DFT results

compound & system & method & remark & result \\
\hline
single W dopant replacing a host atom 2.3 Å under the Ru(10-11) surface & - & rev-vdW-DF2 & - & height of W relative to the top atomic plane of the clean surface -2.24 Å; off-site displacement of W 0.04 Å; nearest-neighbor W–Ru distance 2.54 Å; partial charge on W from Bader analysis 0.88 e; maximum atomic displacement d$_{max}$ in the host 0.04 Å \\
elementary step SiH$_2$Cl$_2$* → SiHCl$_2$* + H* on TaSi$_2$(10-12) (Si termination) with N(CH$_3$)$_2$ pre-adsorbed at 3.9 per nm² & surface cell area 1.53 nm² & harmonic transition-state theory on rev-vdW-DF2 & this method missed its lab check on clean surfaces' barriers; an adsorbed state may be short-lived; it may split as it lands; the layer rearranges into a higher form than its reference, and a lower one may exist; getting through the layer probably has a higher barrier & 200 °C forward rate constant, log10(k/s⁻¹) 9.8; 300 °C forward rate constant, log10(k/s⁻¹) 10.0; 400 °C forward rate constant, log10(k/s⁻¹) 10.2 \\
a-In–Ga–Zn–O with cation ratio In:Ga:Zn = 1:1:4 & Ga atom (bonded to 5 O at 1.82 to 2.10 Å), non-defective cell, melt-quench realization 6 & HSE06 on r2SCAN geometries & such values missed their lab check; a learned potential made the glass & quadrupole interaction constant C_Q of the ⁷¹Ga nucleus -23.4 MHz \\
diamond (C) & substitutional germanium neighboring substitutional magnesium, charge -1, spin 1/2, about Cs symmetry, nucleus: Ge with 4 C at 1.86 to 2.01 Å and 1 Mg at 2.25 Å, part of the defect, 2.01 Å from the atom with the most spin & HSE06 & the isotropic part lacks core polarization & ⁷³Ge Fermi contact hyperfine interaction -10.1 MHz; anisotropic ⁷³Ge hyperfine coupling constant b (A∥ = a + 2b) -1.28 MHz \\